First-principles data

* Li4Nb3O16Sb2V3 (space group Cm): r2SCAN+U shifted to the HSE06 gap calculated onset–gap separation (E_onset − E_gap) 0.10 eV, optical absorption edge at 10 μm⁻¹ (direct transitions only) 3.00 eV, direct contribution to the absorption coefficient at 589 nm 1.9 per μm, ideal solar cell efficiency η (thickness L = 0.5 μm, direct absorption) 24.5 %
* Br4Cl2ThTl2 (space group C2/m): r2SCAN+rVV10 NN Th–Cl separation 2.65 Å, NN Th–Br separation 2.84 Å, NN Tl–Cl separation 3.24 Å
* FeSSe (space group P2_1/c): r²SCAN energy offset between the first and second valence bands 0.10 eV
* Pd7SbTe2 (space group I4/mmm): r²SCAN Pd 4d contribution to N(E_F) in states per eV per Pd atom 0.37, Sb 5s contribution to N(E_F) in states per eV per Sb atom 0.087, Sb 5p contribution to N(E_F) in states per eV per Sb atom 0.60, Te 5s contribution to N(E_F) in states per eV per Te atom 0.072, Te 5p contribution to N(E_F) in states per eV per Te atom 0.53
* InCrTe4 (space group C2/m): r2SCAN+rVV10 largest on-site spin moment (sphere-integrated) 3.18 Bohr magnetons
* Zr2MoIr (space group P4/mmm): r²SCAN imaginary dielectric function ε_2 (interband only) at 0.5 eV 94, imaginary dielectric function ε_2 (interband only) at 0.75 eV 47, imaginary dielectric function ε_2 (interband only) at 1 eV 30, imaginary dielectric function ε_2 (interband only) at 1.25 eV 26, imaginary dielectric function ε_2 (interband only) at 1.5 eV 25, imaginary dielectric function ε_2 (interband only) at 2 eV 23
* BaNd2NiO5 (space group Immm): r2SCAN+U stiffness matrix element C44 48.1 GPa, stiffness matrix element C55 82.9 GPa, stiffness matrix element C66 36.7 GPa
* F8SbY (space group P2_1/m): r²SCAN hole effective mass along [100] 8.7 m_e, m*_h,b 18 m_e